At the HSE06's gap, shifted by Allen-Heine-Cardona theory (r2SCAN) and a learned potential's expansion (of a structure that only it relaxed) level, zinc-blende ZnO shows a 300 K electronic band gap with lattice vibrations treated in r²SCAN of 2.15 eV.